| formula | case | functional | remark | result |
|---|---|---|---|---|
| substrate-free ZrO₂ film 5 cation layers thick, cut parallel to the (111) plane of the monoclinic P21/c crystal | after adsorption of 4 H₂O per 49 Å² on each of the two surfaces | r2SCAN on r2SCAN+rVV10 geometries | the same calculation in r2SCAN+rVV10 missed its lab check | surface energy per unit area (mean of both faces, relative to the crystal and free H2O at 0 K) -0.19 J m-2; [E(slab + n H₂O) − E(bare slab) − n E(H₂O)]/n -1.183 eV |
| substrate-free Hf₀.₅Zr₀.₅O₂ film 5 cation layers thick, cut parallel to the (111) plane of the monoclinic P21/c crystal | alternating Hf/Zr layers, coverage of 2 H₂O per 49 Å² surface cell on each side | PBEsol on r2SCAN+rVV10 geometries | the same calculation in r2SCAN+rVV10 missed its lab check | surface energy per unit area (mean of both faces, relative to the crystal and free H2O at 0 K) 0.29 J m-2; [E(slab + n H₂O) − E(bare slab) − n E(H₂O)]/n -1.606 eV |
| substrate-free HfO₂ film 6 cation layers thick, cut parallel to the (010) plane of the monoclinic P21/c crystal | pristine surface | one-shot HSE06 on r2SCAN+rVV10 orbitals and geometries | not checked against measurements | surface energy per unit area (mean of both faces) 1.43 J m-2; energy with respect to the bulk monoclinic (P21/c) phase 392.7 meV per cation |